DFT results

With r2SCAN+SOC, we obtain for intermetallic Ti5Ga in Cmmm (+3% uniaxial strain along [001]) a volume of 16.7 Å³/atom.